First-principles data

According to DFT-r2SCAN, tetragonal LuTiSi [No. 129] has a net moment of 0.17 μB per atom.
According to DFT-r2SCAN, tetragonal BaScIr [No. 129] has a net moment of 0.00 μB per atom.
At the r²SCAN+U level, monoclinic CuScTiO4 [No. 12] shows a net moment of 0.00 μB per atom.
At the DFT-r2SCAN level, tetragonal LaCuSb2 [No. 129] shows a net moment of 0.00 μB per atom.
According to DFT-r2SCAN, orthorhombic NaFe2Ni [No. 63] has a net moment of 0.00 μB per atom.
According to DFT-r2SCAN, monoclinic MgSi2O5 [No. 15] has a net moment of 0.00 μB per atom.
At the DFT-r2SCAN level, hexagonal NaAl3 [No. 194] shows a net moment of 0.00 μB per atom.
According to DFT-r2SCAN, Ti2AlN MAX phase has a net moment of 0.00 μB per atom.
At the DFT-r2SCAN level, trigonal ScTi5C4N2 [No. 164] shows a net moment of 0.00 μB per atom.
According to r²SCAN+rVV10, tetragonal LiIn3Al2As4Te2 [No. 115] has a net moment of 0.00 μB per atom.
At the r²SCAN+rVV10 level, rhombohedral SnSb2Te4 [No. 166] shows a net moment of 0.00 μB per atom.
At the DFT-PBEsol level, hexagonal Nb5Ga2C4 [No. 194] shows a net moment of 0.00 μB per atom.
At the DFT-r2SCAN level, trigonal CsNb6O5(BO3)2 [No. 164] shows a net moment of 0.00 μB per atom.
At the r²SCAN+rVV10 level, Rb2In2Te3Se [Fmm2] shows a net moment of 0.00 μB per atom.
At the DFT-r2SCAN level, tetragonal TaMnAl6 [No. 123] shows a net moment of 0.23 μB per atom.
At the DFT-r2SCAN level, monoclinic ordered In1.5Al0.5O3 [No. 8] shows a net moment of 0.00 μB per atom.
At the HSE06+D3 level, monoclinic Zn4Ga7O4N7HF [No. 6] shows a net moment of 0.00 μB per atom.
According to HSE06+D3, Cd4(NO3)F7 [Pcca] has a net moment of 0.00 μB per atom.
According to HSEsol, orthorhombic LiCaBiMoO6 [No. 33] has a net moment of 0.00 μB per atom.
At the r²SCAN+rVV10 level, orthorhombic Ra(NO3)2 (radium nitrate) [No. 62] shows a net moment of 0.00 μB per atom.
At the DFT-HSE06 level, monoclinic ScHf4TaO12 [No. 4] shows a net moment of 0.00 μB per atom.
According to DFT-r2SCAN, tetragonal MgGaAl2 [No. 123] has a net moment of 0.00 μB per atom.
According to r²SCAN+U, tetragonal Mn2Ti3SnO12 [No. 113] (remark: the magnetic order is undecided) has a net moment of 0.33 μB per atom.
At the DFT-r2SCAN level, Sn(CN2)2 [Pbcn] shows a net moment of 0.00 μB per atom.
At the DFT-r2SCAN level, rhombohedral Zr8O2N7 [No. 166] shows a net moment of 0.00 μB per atom.
According to r²SCAN+rVV10, RbKPbSnBr2Cl4 [P-1] has a net moment of 0.00 μB per atom.
At the DFT-r2SCAN level, tetragonal LaAlN2 [No. 129] shows a net moment of 0.00 μB per atom.
According to DFT-r2SCAN, cubic Ba2InSbO6 [No. 225] has a net moment of 0.00 μB per atom.
According to DFT-r2SCAN, tetragonal LaAlBr6 [No. 91] has a net moment of 0.00 μB per atom.
According to r²SCAN+rVV10, trigonal Al3AsS3 [No. 156] has a net moment of 0.00 μB per atom.
According to rev-vdW-DF2, trigonal La3GeTe2 [No. 164] has a net moment of 0.00 μB per atom.
According to r²SCAN+rVV10, tetragonal NaMg2GaTe4 [No. 82] has a net moment of 0.00 μB per atom.